We ran r2SCAN ΔSCF on an In atom (with a share of the trapped electrons; neighbours O at 2.10, 2.14, 2.17 and 2.38 Å; nearest metal In at 2.80 Å; 2.7 Å from the defect) at interstitial H (charge -1; as a hydroxyl; nearest metals Zn at 2.2 Å, Ga at 2.4 Å, Ga at 2.6 Å, In at 2.7 Å and Ga at 3.1 Å) in amorphous InGaZnO4 (a-InGaZnO4) (remark: not checked against measurements; a learned potential made the glass; the structure isn't a minimum in HSE06; metals trap two of the electrons, and in HSE06 such forms are almost never as stable as charge +1; includes a lasting rearrangement of the glass; without the cell's charged background, about 0.2 eV higher per unit of positive charge) and found that its E_B(In 3d) − ⟨E_B(In 3d, defect-free film)⟩ is -0.40 eV.
We ran LAK ΔSCF on r2SCAN geometries on an In atom (with a share of the trapped electrons; neighbours O at 2.14, 2.20, 2.31, 2.52 and 2.54 Å; nearest metal In at 3.04 Å; 2.67 Å from the defect) at interstitial H (charge -1; as a hydroxyl; nearest metals In at 2.4 Å, Ga at 2.5 Å, In at 2.5 Å, In at 2.7 Å and Ga at 3.0 Å) in amorphous indium gallium oxide with an atomic In:Ga ratio of 1:1 (remark: not checked against measurements; a learned potential made the glass; metals trap two of the electrons, and in HSE06 such forms are almost never as stable as charge +1; includes a lasting rearrangement of the glass; without the cell's charged background, about 0.2 eV higher per unit of positive charge) and found that its E_B(In 3d) − ⟨E_B(In 3d, defect-free film)⟩ is -0.37 eV.
When an In atom (neighbours O at 2.17, 2.20, 2.24, 2.26, 2.27 and 2.33 Å; nearest metal Ga at 2.94 Å; 1.98 Å from the defect) at an O vacancy (charge +2; the missing O was bonded to 4 In; nearest metals In at 2.0 Å, In at 2.2 Å, In at 2.3 Å, In at 3.0 Å and Ga at 3.2 Å) in amorphous indium gallium oxide with an atomic In:Ga ratio of 3:1 is calculated with LAK ΔSCF on r2SCAN geometries (remark: not checked against measurements; a learned potential made the glass; without the cell's charged background, about 0.2 eV higher per unit of positive charge), the E_B(In 3d) − ⟨E_B(In 3d, defect-free film)⟩ is 0.78 eV.
We ran PBEsol ΔSCF on HSE06 geometries on an In atom (bonded to 4 O at 2.06 to 2.12 Å; 2.5 Å from the defect's centre; 0.4 Å into the amorphous Al2O3 from the interface) at an O vacancy (charge +2; 2.0 Å into the amorphous Al2O3 from the interface) in a stack of bilayer of a-Al2O3 on top of a-InGaZnO4 (remark: atoms' shifts narrowly missed their lab check; one small model of the interface; includes a wider rearrangement of the stack; the band offset between the layers probably has the wrong sign; not converged with the cell's size) and found that its In 3d core-level shift with respect to the mean binding energy in the interior of a-InGaZnO4 without the defect is 0.67 eV and its initial-state component of the In 3d binding-energy shift, referenced to the average peak position inside the pristine a-InGaZnO4 is 0.51 eV.
We ran LAK ΔSCF on r2SCAN geometries on an In atom (neighbours O at 2.13, 2.16, 2.23, 2.23 and 2.51 Å; H at 1.85 Å; nearest metal In at 3.27 Å; 1.85 Å from the defect) at an O vacancy holding one H (charge -1; as H on metal; the missing O was bonded to 3 In; nearest metals In at 2.1 Å, In at 2.1 Å, In at 3.1 Å, In at 3.6 Å and Ga at 3.7 Å) in amorphous indium gallium zinc oxide with an atomic ratio of In:Ga:Zn = 10:1:1 (remark: not checked against measurements; a learned potential made the glass; it may ionize in a larger cell; metals trap two of the electrons, and in HSE06 such forms are almost never as stable as charge +1; includes a lasting rearrangement of the glass; without the cell's charged background, about 0.2 eV higher per unit of positive charge) and found that its E_B(In 3d) − ⟨E_B(In 3d, defect-free film)⟩ is -0.02 eV.
When an In atom (neighbours O at 2.05, 2.06, 2.09, 2.21 and 2.31 Å; nearest metal Zn at 3.14 Å) in amorphous In-Ga-Zn oxide (In:Ga:Zn = 3:1:2) (defect-free, quenched sample 5) is calculated with HSE06 ΔSCF on r2SCAN geometries (remark: not checked against measurements; a learned potential made the glass), the E_B(In 3d) − ⟨E_B(In 3d, defect-free film)⟩ is -0.15 eV.
We ran HSE06 ΔSCF on r2SCAN geometries on an In atom (neighbours O at 2.10, 2.14, 2.19 and 2.25 Å; H at 1.83 Å; nearest metal Ga at 3.17 Å; 1.83 Å from the defect) at an O vacancy holding one H (charge +1; as H on metal; the missing O was bonded to 2 In and 1 Ga; nearest metals In at 2.1 Å, In at 2.1 Å, Ga at 2.8 Å, Zn at 3.7 Å and Ga at 3.9 Å) in amorphous indium gallium zinc oxide with an atomic ratio of In:Ga:Zn = 2:1:1 (remark: not checked against measurements; a learned potential made the glass; includes a lasting rearrangement of the glass; without the cell's charged background, about 0.2 eV higher per unit of positive charge) and found that its E_B(In 3d) − ⟨E_B(In 3d, defect-free film)⟩ is 0.33 eV.
When an In atom (neighbours O at 2.11, 2.12, 2.17, 2.20, 2.25 and 2.54 Å; nearest metal In at 3.21 Å; 2.58 Å from the defect) at interstitial H (charge +1; as a hydroxyl; nearest metals In at 2.6 Å, In at 2.6 Å, In at 2.6 Å, In at 3.1 Å and In at 3.5 Å) in amorphous In2O3 (a-In2O3) is calculated with HSE06 ΔSCF on r2SCAN geometries (remark: not checked against measurements; a learned potential made the glass; without the cell's charged background, about 0.2 eV higher per unit of positive charge), the E_B(In 3d) − ⟨E_B(In 3d, defect-free film)⟩ is 0.34 eV.